Simulation summary

Within DFT (LDA), SrNbO3 (Imma) is found to have an average DOS within approximately ±0.4 eV of the Fermi level of 0.256 states/eV per atom.
Li3CeBi2 intermetallic (P-3m1) was studied in DFT-r2SCAN, where its computed Eg equals 0.40 eV.
Within DFT-HSE06, CaYPt2 (P4/mmm) is found to have a lowest zone-centre optic mode frequency (negative when imaginary) of 70.18 cm-1.
Within BLYP, lead aluminum tin oxide (PbAl2SnO6) (Amm2) (remark: doubtful) is found to have a hole effective mass mh* harmonically averaged over directions of 1.311 m_0.
LaFeCo2 intermetallic (R-3m) was studied in optB86b-vdW (remark: doubtful: it includes the strain energy of another functional's geometry), where its formation energy from the elements equals -0.01 eV/atom.
Within r2SCAN+D3(BJ)-ATM+SOC, hafnium tantalum boride (HfTaB4) (Immm) is found to have a formation energy from the elements of -0.90 eV/atom.
Within DFT-r2SCAN, CdZn4S2Te3 (R3m) (+0.8% (10-10) biaxial strain) (remark: without LO-TO splitting) is found to have a highest phonon wavenumber at q = 0 (without LO–TO splitting) of 317 cm-1.
Pb3CdS2Se2 (R3m) was studied in PET-OMAD-S (machine-learned potential), where its bulk modulus equals 55 GPa.
ZrCu2Ga intermetallic (Fm-3m) was studied in SevenNet-0 (machine-learned potential), where its lowest zone-centre optic mode frequency (negative when imaginary) equals 104.2 cm-1.
Within vdW-DF-C09, scandium aluminum nitride (Sc3AlN4) (Pm-3m) (external pressure of 8 GPa) is found to have a computed Eg of 0.27 eV.
Within PBEsol+DMFT, Mn2FeSi (P4/mmm) is found to have a long-time d-shell moment in the paramagnet (maximum over sites) of 1.958 μB and a maximum short-time (τ = 0) d-shell moment of 2.353 μB.
lead tin selenide (Pb3SnSe4) (R-3m) (-3% (0001) biaxial strain) was studied in CHGNet 0.3.0 (machine-learned potential), where its volume per atom equals 29.1 Å³/atom.
magnesium hafnium fluoride (MgHfF6) (Fm-3m) was studied in DFT-r2SCAN (remark: doubtful), where its hole effective mass mh* harmonically averaged over directions equals 3.402 m_0.
MgYZn2Pb intermetallic (I-4m2) was studied in MACE-MPA-0 (machine-learned potential), where its formation energy from the elements equals -0.22 eV/atom.
Re4CoNiSn6 intermetallic (Immm) was studied in revTPSS, where its computed Eg equals 0.00 eV.
CsSnSe3 (P-1) was studied in DFT-r2SCAN, where its lowest zone-centre optic mode frequency (negative when imaginary) equals 38.54 cm-1, its average high-frequency dielectric constant equals 5.296 and its n_avg (long-wavelength limit, mean over directions) equals 2.301.